## Cs4Au2SbAs in Amm2
PBEsol+D3(BJ) results
cell volume per atom: 34.7 Å3/atom

## IrAsTe in P2₁3
M11 results
calculated energy band gap: 6.02 eV